DFT results

With PET-OMat-S (machine-learned potential), we obtain for Ta4FeZn in P4/mcc a cell volume per atom of 16.4 Å3/atom. With hybrid DFT (HSE06), we obtain for SnTeO5 in No. 15 a cell volume per atom of 15.9 Å3/atom.